First-principles data

Compound & Symmetry & Case & Theory & Remark & Result \\
\hline
cubic Mg$_3$CdTe$_4$ & P$\bar{4}$3m & interstitial silicon, ordered alloy, at the chemical-potential limit that minimizes the defect formation energy, μ_Si = 0 eV referenced to the element & r²SCAN+rVV10 with HSE06 band edges & a lower state may be missing; not checked against measurements & E$_f$(q = +2, E$_F$ = E$_{VBM}$) 0.65 eV; E$_f$(q = +1, E$_F$ = E$_{VBM}$) 1.89 eV; E$_f$(q = 0, E$_F$ = E$_{VBM}$) 3.38 eV; E$_f$(q = -1, E$_F$ = E$_{VBM}$) 5.79 eV; E$_f$(q = -2, E$_F$ = E$_{VBM}$) 8.52 eV; defect formation energy with E$_F$ halfway between the VBM and CBM 3.27 eV \\
wz-GaN:Li,Ta with 4.17% Li and 4.17% Ta as percentages of all cation sites & - & zero stress, one Ga$_{44}$Li$_2$Ta$_2$N$_{48}$ special quasirandom structure (SQS), single-domain & DFT (PBEsol) & not checked against measurements & piezoelectric modulus e$_{33}$ 0.84 C/m2; piezoelectric modulus e$_{31}$ -0.41 C/m2; piezoelectric modulus e$_{15}$ -0.27 C/m2; clamped-film piezoelectric coefficient e$_{31}$,f -0.64 C/m2 \\